First-principles data

formula & space group & case & theory & result \\
\hline
tetragonal Al$_{5}$GaMgSc & P4/mmm, No. 123 & spin-orbit: if heavy & phonons alone in r²SCAN, at 300 K & phonon-limited resistivity at 300 K in r2SCAN, with any correction for spin-orbit coupling 9.12 μΩ cm; mean free path of electrons at 300 K in r2SCAN, with any correction for spin-orbit coupling 13.8 nm \\
rhombohedral AsGa$_{2}$La$_{2}$ & R$\bar{3}$m, No. 166 & spin-orbit: if heavy & phonons alone in r²SCAN, at 300 K & phonon-limited resistivity at 300 K in r2SCAN, with any correction for spin-orbit coupling 63.33 μΩ cm; mean free path of electrons at 300 K in r2SCAN, with any correction for spin-orbit coupling 5.1 nm \\
trigonal Ca$_{2}$NNa$_{2}$ & P$\bar{3}$m1, No. 164 & spin-orbit: if heavy & phonons alone in r²SCAN, at 300 K & phonon-limited resistivity at 300 K in r2SCAN, with any correction for spin-orbit coupling 6.45 μΩ cm; mean free path of electrons at 300 K in r2SCAN, with any correction for spin-orbit coupling 32.6 nm \\
L10 PdZn & P4/mmm & spin-orbit: if heavy & phonons alone in r²SCAN, at 300 K & phonon-limited resistivity at 300 K in r2SCAN, with any correction for spin-orbit coupling 3.86 μΩ cm; mean free path of electrons at 300 K in r2SCAN, with any correction for spin-orbit coupling 31.4 nm \\
TaMoCN & Pmm2 & spin-orbit: if heavy & the Boltzmann equation for a metal (on r²SCAN's electron-phonon coupling, with PBEsol's spin-orbit correction) & phonon-limited resistivity at 300 K in r2SCAN, with any correction for spin-orbit coupling 18.13 μΩ cm; phonon-limited resistivity at 300 K along the best direction in r2SCAN, with any correction for spin-orbit coupling 14.99 μΩ cm; ratio of the highest to the lowest resistivity by direction in r2SCAN, with any correction for spin-orbit coupling 1.67; mean free path of electrons at 300 K in r2SCAN, with any correction for spin-orbit coupling 36.4 nm; Drude lifetime of the electrons at 300 K in r2SCAN, with any correction for spin-orbit coupling 71.3 fs; resistivity at 300 K of a square wire 8 nm wide in r2SCAN, with any correction for spin-orbit coupling 62.7 μΩ cm \\
Nb2AlSiAs2 & P-4m2 & spin-orbit: if heavy & phonons alone in r²SCAN, at 300 K & phonon-limited resistivity at 300 K in r2SCAN, with any correction for spin-orbit coupling 30.92 μΩ cm; mean free path of electrons at 300 K in r2SCAN, with any correction for spin-orbit coupling 6.8 nm \\
orthorhombic BiLaSn & Cmcm, No. 63 & spin-orbit: if heavy & the Boltzmann equation for a metal (on r²SCAN's electron-phonon coupling, with PBEsol's spin-orbit correction) & phonon-limited resistivity at 300 K in r2SCAN, with any correction for spin-orbit coupling 36.92 μΩ cm; phonon-limited resistivity at 300 K along the best direction in r2SCAN, with any correction for spin-orbit coupling 24.44 μΩ cm; ratio of the highest to the lowest resistivity by direction in r2SCAN, with any correction for spin-orbit coupling 7.48; mean free path of electrons at 300 K in r2SCAN, with any correction for spin-orbit coupling 7.8 nm; Drude lifetime of the electrons at 300 K 11.0 fs; resistivity at 300 K of a square wire 8 nm wide in r2SCAN, with any correction for spin-orbit coupling 49.6 μΩ cm \\
trigonal CuPd$_{5}$Zn$_{3}$ & P$\bar{3}$1m, No. 162 & spin-orbit: if heavy & phonons alone in r²SCAN, at 300 K & phonon-limited resistivity at 300 K in r2SCAN, with any correction for spin-orbit coupling 6.29 μΩ cm; mean free path of electrons at 300 K in r2SCAN, with any correction for spin-orbit coupling 31.9 nm \\
Sc2Mg12N3 & P-3m1 & spin-orbit: if heavy & phonons alone in r²SCAN, at 300 K & phonon-limited resistivity at 300 K in r2SCAN, with any correction for spin-orbit coupling 13.40 μΩ cm; mean free path of electrons at 300 K in r2SCAN, with any correction for spin-orbit coupling 15.9 nm \\
CrB-type YGe & Cmcm & spin-orbit: if heavy & phonons alone in r²SCAN, at 300 K & phonon-limited resistivity at 300 K in r2SCAN, with any correction for spin-orbit coupling 28.23 μΩ cm; mean free path of electrons at 300 K in r2SCAN, with any correction for spin-orbit coupling 7.5 nm \\
rhombohedral Ca$_{2}$N$_{3}$Zr$_{2}$ & R$\bar{3}$m, No. 166 & spin-orbit: if heavy & phonons alone in r²SCAN, at 300 K & phonon-limited resistivity at 300 K in r2SCAN, with any correction for spin-orbit coupling 15.98 μΩ cm; mean free path of electrons at 300 K in r2SCAN, with any correction for spin-orbit coupling 15.7 nm \\
YSiF & Cmcm & spin-orbit: if heavy & phonons alone in r²SCAN, at 300 K & phonon-limited resistivity at 300 K in r2SCAN, with any correction for spin-orbit coupling 45.25 μΩ cm; mean free path of electrons at 300 K in r2SCAN, with any correction for spin-orbit coupling 9.3 nm \\
cubic RuSc$_{2}$Si & Fm$\bar{3}$m, No. 225 & spin-orbit: if heavy & phonons alone in r²SCAN, at 300 K & phonon-limited resistivity at 300 K in r2SCAN, with any correction for spin-orbit coupling 32.50 μΩ cm; mean free path of electrons at 300 K in r2SCAN, with any correction for spin-orbit coupling 5.0 nm \\
hexagonal CuLa$_{2}$SeSi & P6$_{3}$/mmc, No. 194 & spin-orbit: if heavy & phonons alone in r²SCAN, at 300 K & phonon-limited resistivity at 300 K in r2SCAN, with any correction for spin-orbit coupling 55.04 μΩ cm; mean free path of electrons at 300 K in r2SCAN, with any correction for spin-orbit coupling 5.1 nm \\
rhombohedral AsHfScSi & R3m, No. 160 & spin-orbit: if heavy & the Boltzmann equation for a metal (on r²SCAN's electron-phonon coupling, with PBEsol's spin-orbit correction) & phonon-limited resistivity at 300 K in r2SCAN, with any correction for spin-orbit coupling 17.25 μΩ cm; phonon-limited resistivity at 300 K along the best direction in r2SCAN, with any correction for spin-orbit coupling 16.37 μΩ cm; ratio of the highest to the lowest resistivity by direction in r2SCAN, with any correction for spin-orbit coupling 1.18; mean free path of electrons at 300 K in r2SCAN, with any correction for spin-orbit coupling 18.9 nm; Drude lifetime of the electrons at 300 K in r2SCAN, with any correction for spin-orbit coupling 25.5 fs; resistivity at 300 K of a square wire 8 nm wide in r2SCAN, with any correction for spin-orbit coupling 52.9 μΩ cm \\
monoclinic NRh$_{2}$Y$_{4}$Zr & C2/c, No. 15 & spin-orbit: if heavy & phonons alone in r²SCAN, at 300 K & phonon-limited resistivity at 300 K in r2SCAN, with any correction for spin-orbit coupling 136.20 μΩ cm; mean free path of electrons at 300 K in r2SCAN, with any correction for spin-orbit coupling 2.4 nm \\